Simulation summary

Q: What does DFT-PBEsol give for rhombohedral zinc platinum oxide ZnPtO3 (#161) (remark: doubtful)?
A: The total (electronic + ionic) dielectric constant is 14.8.

Q: What does HISS give for MnW3B8 (Fmmm) (remark: not the ground state)?
A: The total magnetic moment per atom is 0.39 μ_B/atom.

Task: estimate the hybrid DFT (HSE06) result for tetragonal TaPd2Zn intermetallic (#123).
Answer: calculated band gap 0.00 eV

Q: What does DFT (r2SCAN) give for monoclinic rubidium potassium silver arsenide RbKAgAs (#11) (remark: without LO-TO splitting)?
A: The maximum zone-center phonon frequency (no LO-TO splitting) is 220 cm-1.

Q: What does hybrid DFT (HSE06) give for tetragonal sodium manganese antimonide NaMnSb (#129) (-1.5% strain along the [100] axis, no transverse cell relaxation)?
A: The calculated band gap is 1.65 eV.

Task: estimate the hybrid DFT (HSE06) result for tetragonal NaHS (sodium bisulfide) (#87).
Answer: calculated direct band gap 3.922 eV

Q: What does DFT (r2SCAN) give for tetragonal SrCa2LaRh intermetallic (#123) (fixed SrCa2LaNi cell)?
A: The mean nearest-neighbour distance is 3.027 Å and the mean distance between the rhodium site and the 6 closest atoms is 2.838 Å.

Q: What does TM give for C54-titanium disilicide (+2.4% strain along the [100] axis, no transverse cell relaxation)?
A: The D(E) averaged from about 0.2 eV below to about 0.2 eV above EF is 0.362 states/eV per atom, the strain energy per atom is 7.883 meV per atom and the uniaxial stress (+ tensile, − compressive) is 7.802 GPa.

Task: estimate the PET-MAD-S 1.6 (machine-learned potential) result for rhombohedral LiBrF2 (#166).
Answer: formation energy -1.79 eV atom⁻¹

Task: estimate the PBE0 result for MgZnS2 (Pmc21).
Answer: calculated band gap 4.58 eV

Task: estimate the WC result for tetragonal yttrium zirconium nitride Y2ZrN3 (#139) (remark: doubtful: it includes the strain energy of another functional's geometry).
Answer: formation energy -1.91 eV atom⁻¹

Task: estimate the DFT (LDA) result for orthorhombic scandium molybdenum nitride ScMoN3 (#40).
Answer: formation energy -1.13 eV atom⁻¹

Q: What does DFT (r2SCAN) give for cubic TiNb6In intermetallic (#200)?
A: The mean atomic volume is 18.3 Å³ per atom.

Q: What does hybrid DFT (HSE06) give for trigonal Fe2PdAl3 intermetallic (#164)?
A: The D(E) averaged from about 0.4 eV below to about 0.4 eV above EF is 0.206 states/eV per atom, the G_Hill is 129.0 GPa, the modulus of elasticity (Hill average) is 315.2 GPa, the ν (Hill average) is 0.221, the longitudinal sound velocity vl (polycrystalline) is 7.285 km s⁻¹ and the polycrystalline transverse sound velocity is 4.359 km s⁻¹.

Q: What does GFN1-xTB (tight binding) give for trigonal Ga3Al2BAs6 (#156) (+1.6% isotropic strain within the (0001) plane) (remark: without LO-TO splitting)?
A: The maximum zone-center phonon frequency (no LO-TO splitting) is 585 cm-1.

Task: estimate the HISS result for Ag3SO4F (P-43m).
Answer: calculated direct band gap 4.761 eV